gaseous P(OEt)2⁺, singlet, cation of: diethoxophosphorus by ωB97X-D3(BJ) → shortest center-to-ligand P-O distance 1.525 Å, maximum centre-to-ligand P–O distance 1.545 Å, O–P–O angle 106 deg
gaseous P(OEt)3, name: triethoxyphosphine by ωB97X-D3(BJ) → shortest center-to-ligand P-O distance 1.611 Å, maximum centre-to-ligand P–O distance 1.643 Å, smallest O–P–O valence angle 97 deg, largest angle subtended at P by two O atoms 104 deg
gaseous PO(OMe)2, name: dimethoxooxophosphorus by ωB97X-D3(BJ) → shortest center-to-ligand P-O distance 1.477 Å, maximum centre-to-ligand P–O distance 1.599 Å, smallest O–P–O valence angle 98 deg, largest angle subtended at P by two O atoms 117 deg